Computed values

According to r²SCAN+SOC, the (10-10) face of CaTaN2 in R-3m, rhombohedral (9.1 Å thin film) has a mean density of states in a window of roughly ±0.2 eV centred on E_F of 0.396 states/eV per atom.

At the DFT-PBEsol level, the (001) face of Pt2GaSi in P21/m, monoclinic (18.7 Å thin film) shows a calculated electronic band gap of 0.00 eV.

According to DFT (LDA), the (010) surface of Ba2CN2Br2 in C2/m (9.2 Å film) has an IP of 4.88 eV.

At the HISS level, the (010) face of InAl2AsSb2 in Imm2, orthorhombic (12.9 Å thin film) shows a calculated electronic band gap of 1.50 eV.

At the DFT-PBEsol level, the (100) face of BaCdAsF in P4/nmm, tetragonal (8.8 Å thin film) shows a surface energy σ of 0.66 J/m^2.

According to DFT-PBEsol, ZnCd7S8 in Cm, monoclinic has a theoretical density of 4.783 g cm⁻³, a mean distance to the closest neighbouring atom of 2.472 Å, a lattice parameter along the a axis of 27.62 Å, a cell parameter along the b axis of 4.075 Å, a unit-cell edge length c of 7.075 Å and a conventional-cell β of 104.8 deg.

According to DFT-PBEsol, a neutral palladium-on-iron antisite defect (PdFe) (next to 6 Ni, 2 Pd and 4 Pt) in Fe3Pt4PdNi4 in Pm, monoclinic (cell size N_atoms = 24) has an average outward breathing displacement of the defect's nearest neighbours of 0.043 Å and a largest displacement magnitude among host-lattice atoms of 0.067 Å.

At the WC level, the (100) face of SrAs in Immm, orthorhombic (13.7 Å thin film) (remark: doubtful: it includes the strain energy of another functional's geometry) shows a surface energy σ of 0.65 J/m^2.